binary-encounter-Bethe (BEB) theory on Hartree-Fock orbitals with an ωB97M-V threshold run on gaseous GaCl3(OH2), name: aquatrichlorogallium (remark: not checked against measurements) finished: total electron ionization cross section at 12 eV = 0.0701 Å², total electron ionization cross section at 15 eV = 1.55 Å², total electron ionization cross section at 20 eV = 4.76 Å², total electron ionization cross section at 30 eV = 9.12 Å², total electron ionization cross section at 50 eV = 12.8 Å², total electron ionization cross section at 70 eV = 13.7 Å²